First-principles data

With DFT-r2SCAN, we obtain for Al-site As in corundum (aluminium oxide) (net charge 0 e) (remark: such values missed their lab check, which had only other elements) an Al 2p E$_{B}$(defective) − E$_{B}$(pristine) in the initial-state picture for an atom 2.8 Å from the defect centre of 0.08 eV, an initial-state Al 2p core-level binding-energy shift relative to the perfect crystal, averaged over 3 atoms 2.9 Å from the defect center of 0.04 eV and an initial-state Al 2p core-level binding-energy shift relative to the perfect crystal, averaged over 2 atoms 3.2 Å from the defect center of -0.04 eV.